We ran r2SCAN+U+rVV10 on BrClMn (C2/m) and found that its electron mass within layers is 1.4 m_e, its electron density of states mass is 5.8 m_e, its effective density of conduction states at 300 K is 3.5e+20 per cm³, its distance to the next conduction band of its spin is 0.19 eV, its hole mass is 1.8 m_e and its hole mass within layers is 1.2 m_e.
We ran r2SCAN+rVV10 on ordered Mg0.5Hg0.5Cl2 (C2/m) and found that its electron mass within layers is 0.41 m_e, its electron density of states mass is 0.48 m_e, its effective density of conduction states at 300 K is 8.3e+18 per cm³, its distance to the next conduction band is 3.41 eV, its hole mass is 1.9 m_e and its hole mass within layers is 1.6 m_e.